Calculated properties

- ZnCdGe2P3As (space group P1, no. 1): HSE06 (remark: doubtful) me* 0.11 m0
- CsGeSbCl6 (space group P312, no. 149): r2SCAN me* 0.88 m0
- Ba2Ag2S2Se (space group C2/m): PBEsol (remark: doubtful) me* 0.26 m0
- ordered Ba0.5Sr0.5Te (space group R3m, no. 160): HSE06 me* 0.48 m0
- KRbLi2ZrTe4 (space group P2, no. 3): WC me* 0.97 m0
- RbCsSc2Te4 (space group P-6m2, no. 187): mTASK me* 0.78 m0
- KAuBr2 (space group P63/mmc): r2SCAN me* 0.57 m0
- Cs2CaCl2I2 (space group I4/mmm, no. 139): WC me* 0.33 m0
- Sr2GeN2F2 (space group P-3m1): LDA me* 0.58 m0
- BeAl2Te3Se (space group P1, no. 1): PBEsol me* 0.37 m0
- Rb2Ag2ThO4 (space group C2/m): mBEEF me* 0.65 m0
- BaTiN2 (space group P4/nmm, no. 129): LDA (remark: doubtful) me* 0.20 m0
- Al4P3As (space group R3m): PBEsol me* 0.32 m0
- KRb3Br2Cl2F4 (space group Amm2, no. 38): r²SCAN+D3(BJ)-ATM me* 1.47 m0
- BaSrBi2S5 (space group Cm, no. 8): PBEsol me* 0.35 m0
- Be3Hg2ZnSe6 (space group P3m1, no. 156): MS0 (remark: doubtful: the gap is so narrow that the bands may be inverted) me* 0.10 m0
- CdMg3O4 (space group Cmmm): PBEsol me* 0.27 m0
- SiN3Cl (space group P2_1/m, no. 11): PBEsol me* 1.54 m0
- CsAsH2 (space group Cm, no. 8): PBEsol me* 1.59 m0
- La4SeS3Po2 (space group Cm): PBEsol me* 0.58 m0
- Mg6Se5S (space group P-62m, no. 189): r²SCAN+D4 me* 0.38 m0
- RbCdAs (space group P4/nmm): MGGAC me* 0.17 m0
- SrPb4Se4S (space group Immm, no. 71): GAM (remark: doubtful) me* 0.39 m0
- BaZnPH (space group P3m1): PBEsol me* 0.21 m0
- Sr2SnF8 (space group C2/m, no. 12): MS-B86bl me* 0.85 m0
- Ba2AuO2F (space group R-3m, no. 166): PBEsol me* 0.73 m0
- Hf2SiS6 (space group P-31m, no. 162): r²SCAN+D3(BJ) me* 0.41 m0
- Rb2NaInF6 (space group I4/m, no. 87): LDA me* 0.54 m0
- calcium monoaluminate (space group Fd-3m, no. 227): PBEsol me* 0.36 m0
- PbB2SiO6 (space group R-3, no. 148): r2SCAN me* 1.39 m0
- Ca2AuN (space group R3m, no. 160): LDA me* 0.11 m0
- RbNaZn2Sb2 (space group P-3m1): GAM me* 0.03 m0